Computed values

Compound, Functional, Remark, ΔE(terrace → step foot) [eV]
isolated Zr adatom at the A-type step (square microfacet) of Cu(111), PBEsol, "the adatom is metastable, as it's lower once it enters or rearranges the surface", -1.139
isolated W adatom at the A-type step (square microfacet) of Zr(0001), PBEsol, "the adatom is metastable, as it's lower once it enters or rearranges the surface", -1.285
a single Pd adatom at a close-packed step of Ag(100), RPBE, -, -0.247
"Al/Al(111), single adatom at an A-type step with alternating Al and Bi edge atoms", r2SCAN+rVV10, "the adatom is metastable, as it's lower once it enters or rearranges the surface; the added element's arrangement is assumed", -0.559
single Zr adatom at a close-packed step of Ni(100), r2SCAN+rVV10, "the adatom is metastable, as it's lower once it enters or rearranges the surface", -0.572
single Pd adatom at a close-packed step of Mo(110), PBEsol, -, -0.424
isolated Ag adatom at the A-type step (square microfacet) of Hf(0001), RPBE, the program warned about an electronic state; the slab's magnetism may be an artefact, -0.234
isolated Mo adatom at the A-type step (square microfacet) of Pd(111), r2SCAN+rVV10, "the adatom is metastable, as it's lower once it enters or rearranges the surface; functionals disagree on its spin; the slab's magnetism may be an artefact", -1.527
a single Hf adatom at an A step (with a square microfacet) of Co(0001), RPBE, -, -0.696
single Pt adatom at a close-packed step of V(110), RPBE, the program warned about an electronic state, -0.361